Computed values

At the DFT-r2SCAN level, Ca2PPd3 [R-3m] shows an elastic constant (C11) of 167 GPa, an elastic constant (C12) of 71.9 GPa, an elastic constant (C13) of 68.3 GPa, an elastic constant (C33) of 164 GPa, an elastic constant (C44) of 19.4 GPa and an elastic constant (C14) of -0.9 GPa.
According to r2SCAN+rVV10, K4P4SiSr2 [Cc] has an energy above hull of 0.0 meV/atom, a cohesive energy of 3.23 eV/atom and a density of 2.57 g/cm³.
At the DFT-r2SCAN level, Cl2F4Rb2Rh [I4/mmm] shows a magnetisation of 0.062 T.
According to DFT-r2SCAN, Sr2YPt4Ge3 [P-4m2] has an interband ε2 (0.5 eV) of 76, an interband ε2 (0.75 eV) of 38, an interband ε2 (1 eV) of 30, an interband ε2 (1.25 eV) of 21, an interband ε2 (1.5 eV) of 19 and an interband ε2 (2 eV) of 9.7.